HSE06 on r2SCAN geometries predicts that a Zn atom (bonded to 5 O at 1.91 to 2.34 Å) in amorphous 2:1:2 indium-gallium-zinc oxide (defect-free, melt-quenched sample 3) (remark: such values missed their lab check; a learned potential made the glass) has a QCC C_Q for Zn-67 of -24.9 MHz.